Simulation summary

With strained cells' levels (r2SCAN, without spin-orbit coupling), we obtain for Zn8Bi3Sb13 (space group P1) (temperature: 600, bands: hse06, carriers: electrons, doping: 19) a conduction-band deformation potential of 1.5 eV.

With strained cells' levels (r2SCAN, without spin-orbit coupling), we obtain for In2SiTe (space group I-42d) (temperature: 300, bands: hse06, carriers: electrons, doping: 19) a conduction-band deformation potential of 6.4 eV.

With strained cells' levels (r2SCAN, without spin-orbit coupling), we obtain for AuInSiTe4 (space group P222) a conduction-band deformation potential of 4.4 eV.

With strained cells' levels (r2SCAN, without spin-orbit coupling), we obtain for MoCu2O4 (space group #15) (temperature: 900, bands: hse06, carriers: electrons, doping: 19) a conduction-band deformation potential of 1.6 eV.

With strained cells' levels (r2SCAN, without spin-orbit coupling), we obtain for InCd2AgS4 (space group #8) a conduction-band deformation potential of 3.9 eV.

Calculations on LaNa6Sb3 (space group #166) with strained cells' levels (r2SCAN, without spin-orbit coupling) yield a conduction-band deformation potential of 1.3 eV.

Calculations on γ-In2Se3 (space group P61) with strained cells' levels (r2SCAN, without spin-orbit coupling) yield a conduction-band deformation potential of 2.0 eV.

Calculations on Ag2AuSn5P6 (space group Cm) with strained cells' levels (r2SCAN, without spin-orbit coupling) yield a conduction-band deformation potential of 2.5 eV.

With strained cells' levels (r2SCAN, without spin-orbit coupling), we obtain for TlAuTi (space group #216) (temperature: 600, bands: hse06, carriers: electrons, doping: 19) a conduction-band deformation potential of 1.3 eV.

Calculations on CuLiAs2 (space group #33) (temperature: 900, bands: hse06, carriers: electrons, doping: 19) with strained cells' levels (r2SCAN, without spin-orbit coupling) yield a conduction-band deformation potential of 1.2 eV.

Calculations on ScTeSe (space group P-1) (temperature: 600, bands: hse06, carriers: electrons, doping: 19) with strained cells' levels (r2SCAN, without spin-orbit coupling) yield a conduction-band deformation potential of 4.0 eV.

Calculations on VCu2RbTe4 (space group #40) (temperature: 300, bands: hse06, carriers: electrons, doping: 19) with strained cells' levels (r2SCAN, without spin-orbit coupling) yield a conduction-band deformation potential of 0.4 eV.

Calculations on Sc3LaTe6 (space group #12) (temperature: 900, bands: hse06, carriers: electrons, doping: 19) with strained cells' levels (r2SCAN, without spin-orbit coupling) yield a conduction-band deformation potential of 2.5 eV.

With strained cells' levels (r2SCAN, without spin-orbit coupling), we obtain for AgGaO2 (space group Pna21) a conduction-band deformation potential of 3.4 eV.

With strained cells' levels (r2SCAN, without spin-orbit coupling), we obtain for Te5S (space group #5) (temperature: 900, bands: hse06, carriers: electrons, doping: 19) a conduction-band deformation potential of 2.0 eV.

Calculations on ordered K0.5Na0.5SnSb (space group #156) (temperature: 300, bands: hse06, carriers: electrons, doping: 19) with strained cells' levels (r2SCAN, without spin-orbit coupling) yield a conduction-band deformation potential of 1.6 eV.

With strained cells' levels (r2SCAN, without spin-orbit coupling), we obtain for ordered GaSb0.75As0.25 (space group #121) a conduction-band deformation potential of 7.0 eV.

With strained cells' levels (r2SCAN, without spin-orbit coupling), we obtain for TiCu2BaTe4 (space group #152) (temperature: 600, bands: hse06, carriers: electrons, doping: 19) a conduction-band deformation potential of 0.6 eV.

With strained cells' levels (r2SCAN, without spin-orbit coupling), we obtain for CuAuInAlTe4 (space group I-4) (temperature: 600, bands: hse06, carriers: electrons, doping: 19) a conduction-band deformation potential of 5.5 eV.

Calculations on alpha-GeTe (space group R3m) (temperature: 300, bands: hse06, carriers: electrons, doping: 19) with strained cells' levels (r2SCAN, without spin-orbit coupling) yield a conduction-band deformation potential of 2.5 eV.

Calculations on CuTlO (space group #87) with strained cells' levels (r2SCAN, without spin-orbit coupling) yield a conduction-band deformation potential of 0.9 eV.

With strained cells' levels (r2SCAN, without spin-orbit coupling), we obtain for AlHg2CuTe4 (space group #31) (temperature: 300, bands: hse06, carriers: electrons, doping: 19) a conduction-band deformation potential of 6.1 eV.

With strained cells' levels (r2SCAN, without spin-orbit coupling), we obtain for ordered Mg0.5Hg0.5SnP2 (space group #82) a conduction-band deformation potential of 5.4 eV.

With strained cells' levels (r2SCAN, without spin-orbit coupling), we obtain for TiCu4Se4 (space group #160) (temperature: 300, bands: hse06, carriers: electrons, doping: 19) a conduction-band deformation potential of 1.7 eV.